Simulation summary

rev-vdW-DF2 gives the reaction Ti(N(CH3)2)3(Cp)* → Ti(N(CH3)2)3* + (Cp)* on Si-terminated C54-TiSi2(111) (remark: a much lower path may exist; DFT didn't follow the whole path) a length of the breaking Ti-C bond in the transition state of 2.56 angstrom, an imaginary frequency of the transition state (magnitude, rigid slab) of 52 cm-1, a Bader charge on the adsorbate in the transition state (net) of -0.39 e and a ZPE difference between transition state and initial state of -0.10 eV.
B2GP-PLYP-D3(BJ)//ωB97X-D3(BJ) predicts that gaseous Zn(nBu) (name: butylzinc) (remark: not checked against measurements) has a vertical IP of 6.89 eV, a first adiabatic ionization energy of 6.74 eV, a vertical electron affinity of 0.64 eV, an adiabatic electron affinity of 0.74 eV and a VDE (anion) of 0.81 eV.
ωB97M-V//PBE0-D3(BJ) gives the gas-phase reaction RuCpMe(CO)2 → RuCp(CO)2 + Me (remark: not checked against measurements) a reaction enthalpy for bond cleavage at 298 K of 231.5 kJ/mol, a reaction Gibbs energy, ΔrG, at T = 298 K and p = 1 bar of 182 kJ/mol, a reaction Gibbs energy, ΔrG, at T = 500 K and p = 1 bar of 148 kJ/mol and a reaction Gibbs energy, ΔrG, at T = 700 K and p = 1 bar of 115 kJ/mol.
scalar-relativistic LDA gives an isolated neutral He–Re atom pair (lowest electronic state found, relative to the separate atoms) (remark: not checked against measurements; lacks spin-orbit coupling, which matters here) an interaction energy at a separation of 1.2 Å of 7.285 eV, an interaction energy at a separation of 1.3 Å of 4.657 eV, an interaction energy at a separation of 1.4 Å of 3.178 eV, an interaction energy at a separation of 1.5 Å of 2.405 eV, an interaction energy at a separation of 1.6 Å of 1.955 eV and an interaction energy at a separation of 1.8 Å of 1.076 eV.
transition-state theory on rev-vdW-DF2//r2SCAN+rVV10 gives the reaction CHO2* → CHO* + O* at a full inhibitor layer of HCOOH (bound by HCOOH → CHO2* + ½ H2; 7.6 per nm²) on clean (0001) facet of Ru (1.57 nm² cell) (remark: r2SCAN+rVV10 missed its lab check on layers' densities and losses; a higher saddle may lie on the way; with estimated vibrations) a log10 of the forward reaction rate constant in s⁻¹, T = 250 °C of -4.5.
HSE06 ΔSCF predicts that an Al atom (bonded to 3 O at 1.79 to 1.84 Å and 1 Al at 2.62 Å; 1.5 Å from the defect's centre; 4.7 Å into the amorphous Al2O3 from the interface) at an O vacancy (charge 0; 5.2 Å into the amorphous Al2O3 from the interface) in a stack of a-ZrO2 on a-Al2O3 (remark: atoms' shifts narrowly missed their lab check; one small model of the interface; the frozen core made Al's shifts 12% off in test molecules) has an Al 2p core-level shift with respect to the mean binding energy in the interior of a-Al2O3 without the defect of -1.25 eV.
r2SCAN+rVV10 predicts that Zn-doped wurtzite AlN with 6.25% cation substitution and compensating N vacancies on 2.08% of N sites (stress-free, one quasi-random Al45Zn3N47 cell) has a mass density of 3.397 g/cm^3, an effective frequency of polar phonons polarized perpendicular to c of 659 cm-1 and an effective polar phonon frequency (∥ c) of 597 cm-1.
ωB97M-V/SMD//B3LYP-D4 predicts that the first transition state in the aqueous cleavage of the Si-Cl bond of SiCl3-Cl by OH⁻ (3 further explicit waters, etchant at 1 mol/L, associative path; at this point: Si-O forms and H transfer) has a Wiberg bond order between the central Si and the leaving Cl of 0.81, an IAO net charge q(Si) of the central atom of 1.19 e, an IAO charge on the leaving Cl of -0.36 e and a Wiberg index of the developing Si···O bond of 0.12.
HSE06 + Boltzmann transport with a constant mean free path predicts that B11 TiAu (P4/nmm) (r2SCAN structure) (remark: the same calculation in r2SCAN missed its lab check; so anisotropic that a polycrystal's value can lie far from the mean) has an apparent carrier concentration from the magnitude of the mean Hall coefficient at 295 K of 4.29 ×10²² cm⁻³ and a Hall mobility at 295 K divided by the mean free path in nm of 1.05 cm²/(V s).
r2SCAN-D4//ωB97X-D3(BJ) gives an intermediate of the gas-phase ligand exchange ScCp3 + AlH3 → ScHCp2 + AlH2Cp (singlet, with both the old and the new bonds) (remark: not checked against measurements) an enthalpy relative to the separated reactants at 298 K of -127.6 kJ/mol.
B2GP-PLYP-D3(BJ)//ωB97X-D3(BJ) gives the dissociation of NbF3 into NbF2 and F in the gas phase (remark: not checked against measurements; a ground state's spin is unsure) a BDE at 0 K of 5.68 eV.
HSE06 gives substitutional aluminum on the indium site with additional hydrogen in the vicinity of the amorphous Al2O3/bixbyite In2O3(001) interface (3.7 Å into the bixbyite In2O3 from interface 1) (remark: one site in one model) a net spin magnetic moment in charge state +1 of 0.00 μB.
transition-state theory on optB88-vdW//r2SCAN+rVV10 gives MoO2Cl2 adsorbed on a full inhibitor layer of (3-aminopropyl)triethoxysilane (bound by APTES + H* → SiC7H18NO2* + C2H6O; 1.4 per nm²), less one molecule per cell, on amorphous SiO2 with 4.1 OH per nm² (1.45 nm² cell) (remark: not checked against measurements; one patch of a glass that a learned potential made; the slab has a lower form; with estimated vibrations) a molecular desorption activation energy from the local Arrhenius slope at 400 °C of 1.16 eV, a log10(k_des/s⁻¹) for molecular desorption at 250 °C of 6.7, a log10(k_des/s⁻¹) for molecular desorption at 400 °C of 9.3 and a log10(k_des/s⁻¹) for molecular desorption at 550 °C of 10.8.
r2SCAN+rVV10 gives the reaction Si-N + NH3 → Si-NH2 + H-N of one molecule with one Si-N bond in non-crystalline SiOCN with 11 atom % H (represented by Si40O40N18C10H14) (at one 1.73 Å bond picked as typical, with the attacked Si bonded to 2 O, 1 N and 1 C, and the leaving N to 3 Si at angles of 116° and 118° to the bond) (remark: the glass is a bond-switching model) a change in zero-point energy on forming the prereaction complex from the gas-phase molecule and the empty glass of 0.05 eV.
r2SCAN predicts that an O atom (bonded to 1 Ga and 3 Zn; 3.42 Å from the defect) at an O vacancy (charge 0; the missing O was bonded to 1 In and 2 Zn; nearest metals In at 1.2 Å, Zn at 2.3 Å, Zn at 2.4 Å, In at 3.0 Å and Zn at 3.1 Å) in amorphous In-Ga-Zn oxide (In:Ga:Zn = 2:1:3) (remark: not checked against measurements; a learned potential made the glass; includes a lasting rearrangement of the glass; with the core hole its sign may differ) has an O 1s BE shift (initial state only) vs. mean O BE of the defect-free film of 0.36 eV and an initial-state O 1s core-level binding energy shift relative to the same atom in the defect-free structure of 0.31 eV.
PBEsol on r2SCAN geometries predicts that an extra Al atom in hydrogenated amorphous silicon carbonitride (SiCN:H) with 39% H (charge 0, mean over cells' lowest sites) (remark: not checked against measurements; the glass is a bond-switching model; charge or spin leaves the guest in some cells) has a formation energy in the Al-rich limit (bulk Al reference) of 0.97 eV and an insertion energy relative to an isolated Al atom of -2.84 eV.